Calculations on a Sn-for-Al substitution (SnAl) in Al₇ScN₈ [Cm] (an ordered alloy, on the 2a site with 4 N neighbours at a mean 1.91 Å) with hybrid DFT (HSE06) (remark: a charge may not be stable; the host's gap may be too narrow; this method missed its lab check) yield a transition level ε(-2/-1) measured down from the CBM of 0.15 eV.

With DFT (r2SCAN), we obtain for the V_Al–I complex in AlIr [Pm3̄m] (remark: not checked against measurements; the real crystal is probably full of vacancies, unlike this ideal one; the small cell strains the interstitial, raising its energy) a log10 of the vacancy-to-host-atom ratio at which half of the iodine is trapped at 100 °C of -95.4, a log10 of the vacancy-to-host-atom ratio at which half of the iodine is trapped at 400 °C of -52.8 and a log10 of the vacancy-to-host-atom ratio at which half of the iodine is trapped at 800 °C of -33.0.

With rev-vdW-DF2, we obtain for H loss from Si₂H₆* to form SiH₃SiH₂* and H* on the Si-terminated (111) facet of C54-type TiSi₂ already bearing 5.9 I adatoms per nm² (1.36 nm² cell) (remark: this method missed its lab check on clean surfaces' barriers; the layer has a lower arrangement that the search missed; the surface itself rearranges; the layer rearranges into a higher form than its reference, and a lower one may exist; it binds differently on the clean surface) a TS energy shift, covered minus clean surface, gas-referenced of 0.77 eV.

With optB88-vdW//rev-vdW-DF2, we obtain for CH₃OH(a) → CH₂OH(a) + H(a) on Ru(101̄5) precovered with 2.2 trimethylenemethane/nm² (1.35 nm² cell, tmm: trimethylenemethane) (remark: not checked against measurements; the layer rearranges into a lower form than its reference; the layer has a lower arrangement that the search missed; the search may have missed a lower arrangement of the layer) a reaction energy relative to isolated adsorbed species, without coadsorbate interactions of -0.16 eV.

With r2SCAN+rVV10, we obtain for the reaction I* + H* → HI(g) (recombinative desorption) at the two atoms of one dimer (Ge-I and Ge-H) on otherwise Cl-covered Ge(001)-2×1 (2.56 nm² cell) (remark: not checked against measurements) a reaction energy ΔE_r to the isolated products of 2.29 eV.

With LAK on r2SCAN geometries, we obtain for an O atom (bonded to 2 Ga and 1 Zn; 3.14 Å from the defect) at an O vacancy with one H 2.0 Å away (charge -1; as H on metal; the missing O was bonded to 2 Ga and 2 Zn; the metals nearest to the vacant site are Ga at 1.5 Å, Zn at 1.6 Å, Ga at 2.0 Å, Zn at 2.7 Å and Zn at 2.8 Å) in a-Ga-Zn-O (cation ratio Ga:Zn = 2:1) (remark: such values missed their lab check; a learned potential made the glass; metals trap two of the electrons) a ¹⁷O C_Q of 3.28 MHz.

Calculations on Zr on Pb's site in galena (PbS) [Fm-3m] (in the growth that favours it most, with chemical potentials relative to the elements of -2.82 eV for Zr and 0 eV for Pb) with r2SCAN+rVV10 with HSE06 band edges + a hydrogenic model with r2SCAN's band mass (remark: not checked against measurements) yield a charge-state +1 formation energy (E_F at the VB maximum) of -0.26 eV and a charge-state 0 formation energy (E_F at the VB maximum) of 0.54 eV.

Calculations on the etch step HF(g) → F (on 3 Ni) + H (on 3 Ni) (HF breaking its H-F bond) on bare Ni(111) (0.83 nm² cell) with r2SCAN+rVV10 yield a zero-point energy contribution to the activation energy from the adsorbed state of -0.16 eV, a ZPVE correction to the saddle-point energy relative to isolated reactants of -0.13 eV, a zero-point correction to the adsorption energy before reaction of 0.03 eV and a zero-point correction to ΔE_r, infinitely separated reactants to product of -0.02 eV.

Calculations on interstitial H near the interface of amorphous SiO2 on β-Ga2O3(010) (2.1 Å into the β-Ga2O3 from interface 2, bonded to 1 O at charge +1, bonded to 1 O at charge -1) with TASK (remark: one site in one model; the H stays a proton, with its electrons on the stack's own atoms; the same calculation in HSE06 missed its lab check) yield a Fermi-level position of the +1/-1 charge-state crossover above the β-Ga₂O₃ VBM of 3.84 eV.

Calculations on the ligand-exchange pathway from RhCl₃ + BBr₃ to RhBrCl₂ + BBr₂Cl in the gas phase with ωB97M-V//ωB97X-D3(BJ) yield an Eckart transmission coefficient for the highest-energy transition state at 100 °C of 1, an Eckart transmission coefficient for the highest-energy transition state at 200 °C of 1, an Eckart transmission coefficient for the highest-energy transition state at 300 °C of 1 and an Eckart transmission coefficient for the highest-energy transition state at 400 °C of 1.

Calculations on one impact of a neutral 25 eV F atom on monoclinic-phase HfO₂(1̄11) without adsorbates (incident along the normal, aimed at a point 0.1 Å from the highest Hf atom, on a line that passes 1.69 Å from O at the top and 0.10 Å from Hf 0.9 Å below the top, slab at 0 K, depths below the host's highest atom, negative above it) with r2SCAN molecular dynamics (remark: the pseudopotentials make the closest collision's repulsion too high; the total energy wasn't well conserved; one trajectory, not a mean) yield a projectile kinetic energy at 23.9 fs of 16.64 eV, a projectile kinetic energy at 28.7 fs of 16.42 eV, a projectile kinetic energy at 33.6 fs of 15.51 eV and a projectile kinetic energy at 38.7 fs of 15.20 eV.

Calculations on Zr on Ru's site in amorphous Ru80P20 (mean over sites) with DFT (r2SCAN) (remark: a learned potential made the glass) yield an electrons lost by Zr according to Bader charge analysis of 1.63 e, a V_B(Zr) of 11.9 Å3, a magnetic moment of Zr of 0 μB and a nearest-neighbour distance from Zr of 2.64 Å.

Calculations on Sb substituting for Ga at the (111) coherent twin boundary in GaP [F4̄3m] (a rotation twin, charge 0) with HSE06 on r2SCAN geometries (VASP) (remark: not checked against measurements) yield an E_seg at the site nearest the fault plane, negative for binding of -0.059 eV and an E_seg at the most stable site near the fault, negative for binding of -0.195 eV.

With HSE06 ΔSCF on r2SCAN geometries, we obtain for a Zn atom (with a share of the trapped electrons; neighbours O at 1.95, 1.96 and 2.01 Å; nearest metal In at 2.77 Å; 2.07 Å from the defect) at an O vacancy (charge 0; the missing O was bonded to 2 In and 2 Zn; nearest metals In at 1.7 Å, Zn at 1.9 Å, Zn at 2.1 Å, In at 2.9 Å and Zn at 3.2 Å) in amorphous In-Zn oxide (In:Zn = 1:5) (remark: not checked against measurements; a learned potential made the glass; it may ionize in a larger cell) a Zn 2p core-level shift (CLS) from the mean Zn binding energy in the pristine film of -0.05 eV.

With LAK on r2SCAN geometries, we obtain for an O atom (bonded to 3 In; 3.56 Å from the defect) at an O vacancy (charge +2; the missing O was bonded to 4 In; nearest metals In at 2.3 Å, In at 2.7 Å, In at 2.7 Å, In at 2.8 Å and In at 3.4 Å) in a-In-Zn-O (cation ratio In:Zn = 5:1) (remark: such values missed their lab check; a learned potential made the glass) a ¹⁷O C_Q of 2.33 MHz.

With LAK on r2SCAN geometries, we obtain for an O atom (bonded to 3 In and 1 Ga; to 2 In and 1 Ga without the defect; 3.50 Å from the defect) at an O vacancy (charge 0; the missing O was bonded to 4 In; nearest metals In at 1.8 Å, In at 2.1 Å, In at 2.2 Å, In at 2.8 Å and In at 3.5 Å) in a-InGaZnO (In:Ga:Zn = 4:1:1) (remark: such values missed their lab check; a learned potential made the glass; includes a lasting rearrangement of the glass) a ¹⁷O C_Q of 1.03 MHz.

Calculations on the TS of water-induced Zr–O bond cleavage in Zr(OH)₃–OZr(OH)₃, a ZrO₂ cluster model, in aqueous solution (no further explicit waters, etchant at 1 mol/L, hydrolysis; at this point: Zr-O breaks) with B3LYP-D4/C-PCM yield a Zr–O distance to the leaving group of 2.902 Å and a magnitude of the imaginary wavenumber of 141 cm^-1.

With optB88-vdW on rev-vdW-DF2 geometries, we obtain for an ordered monolayer of the phosphonic acid C12H27O3P (R-PO(OH)2 → RPO3H* + ½ H2, R = dodecyl) on bare CoSi2(111), ending in a Si-Co-Si trilayer (3.28 molecules per nm², 2 per cell) (remark: not checked against measurements; noisy by about 0.05 eV) a surface work function prior to functionalisation of 5.31 eV.

Calculations on MgZnO₂ (Pmc2₁) with Ga replacing 3.12% of the Mg atoms, a dopant density of 6.6×10²⁰ cm⁻³ (ordered alloy, periodic array of neutral dopants, at the undoped r2SCAN lattice, no spin-orbit coupling) with TASK on r2SCAN geometries (remark: not checked against measurements) yield a Fermi level position above the conduction band edge of the undoped host in the rigid-band approximation (RBA) at the same electron count of 0.687 eV and a rigid-band density of states at the Fermi level of the undoped host at the same electron concentration of 1.6e+21 per eV per cm³.

Calculations on one impact of a neutral 25 eV Ar atom on p(2×2)-reconstructed Si(100) (initially bare, buckled dimers) after an uptake of 13.5 Cl atoms nm⁻² (incident along the normal, on a line that passes 1.76 Å from Cl 2.7 Å below the top and 1.50 Å from Si 7.7 Å below the top, slab at 0 K, depths below the host's highest atom, negative above it) with r2SCAN molecular dynamics (remark: one trajectory, not a mean) yield a change in potential energy ΔU at t = 1.2 fs of -0.02 eV, a change in potential energy ΔU at t = 7.1 fs of 0.06 eV, a change in potential energy ΔU at t = 13 fs of 0.49 eV, a change in potential energy ΔU at t = 19.1 fs of 1.69 eV, a change in potential energy ΔU at t = 25.3 fs of 3.19 eV and a change in potential energy ΔU at t = 31.7 fs of 3.40 eV.

Calculations on the reaction of H₃PO₄ with Ti(OH)₃–OTi(OH)₃ (model compound for TiO₂) that cleaves the Ti–O linkage in aqueous solution (no further explicit waters, etchant at 1 mol/L, a path on which the metal first binds the new group) with r2SCAN-D4/SMD//B3LYP-D4 (remark: this method missed its lab check; includes the metal's uptake of water; the metal may hold too few waters; forms with a further bridge, which can be much lower, were left out) yield a ΔG_PC relative to isolated reactants (T = 25 °C) of -10.3 kJ mol⁻¹.

With rev-vdW-DF2, we obtain for atomic Al adsorbed on Al/Sc-terminated Al3Sc(111) precovered with 15.3 Al per nm² (2.03 nm² cell) (remark: an adsorbed state may be short-lived) a ΔWF on adsorption of -0.01 eV and a wavenumber of the stiffest harmonic adsorbate mode of 217 cm^-1.

With rev-vdW-DF2, we obtain for the reaction Si2H6* → 2 SiH3* on Si-terminated TaSi2(10-12) precovered with 9.2 Cl per nm² (1.53 nm² cell) (remark: this method missed its lab check on clean surfaces' barriers; the surface itself rearranges; the layer rearranges into a higher form than its reference, and a lower one may exist; the layer has a lower arrangement that the search missed; counts from the reactant's rearranged layer; the top may be too high, as its layer is in a higher form than the reactant's; may include a further rebuilding of the surface; the layer is metastable; only an estimate, as no saddle converged) a reverse reaction barrier with respect to separately adsorbed products of 1.48 eV.

Calculations on the H-decorated V_N near the interface between SiO₂ and the polar GaN surfaces (1.3 Å into the GaN from interface 1, the Ga face, (0001), of GaN against SiO2) with DFT (r2SCAN) (remark: one site in one model; the defect moves or rebonds away from this site; includes a wider rearrangement of the stack; an unsure charge correction; its depth differs with its charge; not checked against measurements) yield an energy of reaction for passivation, with the atomic chemical potential fixed by H₂ molecules and E_F at the centre of the GaN band gap (negative if energy is released) of 0.25 eV.

With RPBE ΔSCF on r2SCAN+rVV10 geometries, we obtain for a Pt atom (bonded to 4 C, and to 4 W of the surface) of intact adsorbed Pt(MeCp)Me3 on uncovered (110) face of tungsten (coverage 0.88 per nm²) (remark: not checked against measurements; partly dissociated, with a bond stretched by over 18%; at best metastable, as a reacted form is lower; less sure for a transition metal in a compound) a core-level Pt 4f7/2 binding-energy shift (relative to Pt bonded to 8 C in gaseous Pt(MeCp)Me3, after adding the adsorbate-free surface's work function) of -1.14 eV.

Calculations on the reaction Rh(C2H4)2(acac)* → Rh(C2H4)2* + acac* on Rh(111) precovered with 11.4 Al per nm² (1.57 nm² cell, acac: acetylacetonate) with harmonic transition-state theory on RPBE//rev-vdW-DF2 (remark: the surface itself rearranges; it may split as it lands; the layer has a lower arrangement that the search missed; the search may have missed a lower arrangement of the layer; may be too fast, as any rise to the separated fragments isn't counted) yield a log10(k_f/s⁻¹) at 200 °C of 9.4, a log10(k_f/s⁻¹) at 300 °C of 10.2 and a log10(k_f/s⁻¹) at 400 °C of 10.7.

With RPBE//rev-vdW-DF2, we obtain for BH₃(ads) → BH₂(ads) + H(ads) on Mo(321) at a B precoverage of 16.2 nm⁻² (1.11 nm² cell) (remark: the barrier may be too high, as the path starts above the reactants' lowest state; the surface itself rearranges; the layer rearranges into a higher form than its reference, and a lower one may exist; the search may have missed a lower arrangement of the layer) an E_TS − E_IS, with the adsorbed reactant as initial state of 0.67 eV, a reverse reaction barrier with respect to separately adsorbed products of 0.68 eV, an apparent activation energy relative to the gas-phase reactant of -1.52 eV and a TS energy shift, covered minus clean surface, gas-referenced of 0.72 eV.

With optB86b-vdW on r2SCAN geometries, we obtain for a Ti-for-Pd substitution (TiPd) in Pd₂Si [P6̄2m] (the lowest of the inequivalent sites) (remark: not checked against measurements) a solution energy of Ti relative to bulk Ti and bulk Pd of 0.13 eV.

Calculations on the recoil ejection of Si from the surface of rearranged form of amorphous Si3N4 with F and NH (kick along the outward normal to the Si atom, which has 4 Si-N bonds to the surface and lies 1.73 Å below the highest atom, 1.16 nm² cell at 0 K) with r2SCAN+rVV10 on r2SCAN geometries (remark: not checked against measurements; a learned potential made the glass) yield an unrelaxed removal energy of neutral Si (all atoms fixed) of 15.03 eV.

Calculations on BHF adsorbed on Ir(100) with optB88-vdW//rev-vdW-DF2 (remark: the same calculation in rev-vdW-DF2 missed its lab check; some starts fell apart, so it may be short-lived) yield a formation energy (gas-phase references: BH₃, HF, H₂) of -2.57 eV.

With DFT (r2SCAN), we obtain for substitutional B on the Si site at the C-core 30° Shockley partial in SiC [F4̄3m] (Burgers vector 1/6⟨112⟩, line along ⟨110⟩, glide plane (111), core structure: glide set, with its core atoms paired along the line, one defect per 12.3 Å of line) a nearest-neighbor distance of B at the dislocation core, charge state -1 of 1.67 Å, a Löwdin charge on B at the dislocation core in charge state -1 of 0.09 e, a distance of the lowest-energy site from the dislocation core centre, charge state -1 of 2.3 Å and an excess Voronoi cell volume in the defect-free core at its preferred segregation site (charge state -1) of 0.4 %.

Calculations on the reaction Si-N + H2 → Si-H + H-N of one molecule with one Si-N bond in amorphous-phase Hf₂Si₂O₅N₂ (at one 1.68 Å bond picked as typical, with the attacked Si bonded to 2 O and 2 N, and the leaving N to 2 Si and 1 Hf at angles of 126° and 134° to the bond) with PBE0-D3(BJ) on r2SCAN+rVV10 geometries (remark: the same calculation in r2SCAN+rVV10 missed its lab check on reaction energies; a learned potential made the glass; the search is unsure in glasses with a metal; the attacked bond doesn't fully break) yield an energy of reaction from the separated gas molecule and glass, negative when energetically favored of 1.34 eV.